| crystal | space group | theory | largest local spin moment inside an integration sphere [Bohr magnetons] |
|---|---|---|---|
| orthorhombic Mn-Rh-Pt-Ga compound MnRhPtGa | Pmmm | r2SCAN meta-GGA | 4.00 |
| tetragonal iron aluminum selenide FeAl<sub>2</sub>Se<sub>4</sub> | I-4 | r2SCAN meta-GGA | 3.37 |
| orthorhombic GdSeAt | Pmmn | r2SCAN+rVV10 | 6.99 |
| Pu | P63/mmc | r2SCAN meta-GGA | 5.05 |